DFT results

r2SCAN meta-GGA run on AlMnZr(101) surface (space group Cmcm) finished: E_vac − EF = 3.9 eV
r2SCAN meta-GGA run on EuKF₄ (space group Pnma) finished: volume = 15 Å3/atom
DFT (PBEsol) run on MgCd2BeTe4 (space group I-4), (103) surface finished: surface formation energy = 0.5 J/m²
r2SCAN+rVV10 run on CaLu2ZrTe6 (space group C2/m) finished: density ρ = 6.38 g/cm^3, energy relative to competing phases = 35 meV/atom, cohesive energy (E_coh) = 4.68 eV atom⁻¹
r2SCAN meta-GGA run on YAl3 (space group P63/mmc) finished: density ρ = 3.63 g/cm^3, cohesive energy (E_coh) = 4.13 eV atom⁻¹, total density of states (TDOS) at EF = 0.442 per eV per atom; vs observed: YAl3 (phase not stated): density = 3.613 g/cm³ (X-ray density)
r2SCAN meta-GGA run on Cu₁₄Pt₂₁Li₄(001) surface (space group C2/m) finished: E_vac − EF = 5.7 eV
r2SCAN meta-GGA run on Zr₄SrN₆ (space group Cmcm) finished: net spin moment = 0.0 μB/atom
HSE06+D3 run on aluminum monotelluride (space group C2/m) finished: computed smallest direct gap = 2.15 eV, bandgap calculated with spin–orbit coupling (SOC) = 1.79 eV, density ρ = 4.39 g/cm^3, energy relative to competing phases = 11 meV/atom
a fit to the RPA's screening (on r2SCAN's bands) run on AgLiNa₂O₂ (space group Ibam) finished: screening wave vector = 1.24 Å⁻¹
r2SCAN meta-GGA run on IrY₃Te₂ (space group P-3m1) finished: formation energy = -1.3 eV atom⁻¹
a learned potential, on slabs that it relaxed and DFT didn't run on Ga₃Zr₆Sc₂C₄Cl (space group P-6m2) finished: average surface energy of the equilibrium crystal shape from slabs relaxed with a machine-learned potential rather than DFT = 1.33 J/m², fractional contribution of the dominant facet family to the Wulff surface area, using MLFF-relaxed rather than DFT-relaxed slabs = 55 %, flatness of the Wulff polyhedron based on surface slabs relaxed only with a machine-learned force field = 2.25, Wulff shape elongation (MLIP-relaxed slabs, no DFT relaxation) = 1, sphericity Ψ of the Wulff construction from slabs optimized with a machine-learned interatomic potential and not with DFT = 0.78
r2SCAN meta-GGA run on Li2MgAl20 (space group I4/mmm) finished: energy relative to competing phases = 25 meV/atom, total density of states (TDOS) at EF = 0.34 per eV per atom
r2SCAN meta-GGA run on Ba₂₄IrB₈O₂₄P₇ (space group P3m1) finished: B0 = 48 GPa
HSE06, as a correction to r2SCAN run on strontium sulfate(100) surface (space group P2₁/c), against: SiC finished: ionization energy (HSE06) = 8.65 eV, HSE06 electron affinity = 0.64 eV
r2SCAN meta-GGA run on Al₂Zn₃Ca (space group P6/mmm) finished: net spin moment = 0.0 μB/atom
r2SCAN meta-GGA run on MgHf3N4 (space group Pm-3m), interstitial H finished: binding energy of an extra hydrogen atom to the host lattice = -1.71 eV, relaxation volume of one H interstitial = 3.4 Å^3, change in total magnetization of the cell upon insertion of one H atom = 0.00 μB